With r2SCAN, we obtain for tetragonal Pb2BaBrF5 (P4/nmm, no. 129) (calculated at 300 K) a lattice thermal conductivity (a) of 1.2 W/(m K), a lattice thermal conductivity (b) of 1.2 W/(m K) and a lattice thermal conductivity (c) of 0.47 W/(m K).

With r2SCAN+U, we obtain for rhombohedral GaNiF6 (R-3, no. 148) (calculated at 600 K) a lattice thermal conductivity (a) of 4.7 W/(m K), a lattice thermal conductivity (b) of 4.7 W/(m K) and a lattice thermal conductivity (c) of 6.6 W/(m K).

With r2SCAN, we obtain for BaSrGa4O8 (Imm2) (at 600 K) a lattice thermal conductivity (a) of 1.3 W/(m K), a lattice thermal conductivity (b) of 1.4 W/(m K) and a lattice thermal conductivity (c) of 1.3 W/(m K).

Calculations on Cu2B2Se3S (C2) (at 600 K) with r2SCAN yield a lattice thermal conductivity of 3.3 W/(m K), an isotopically pure lattice thermal conductivity of 3.4 W/(m K), a lattice thermal conductivity in 100 nm grains of 2.1 W/(m K), a lattice thermal diffusivity of 1.4 mm²/s, an isochoric heat capacity of 2.44 MJ/(m³ K) and a heat capacity weighted anharmonic linewidth percent of frequency of 3.7.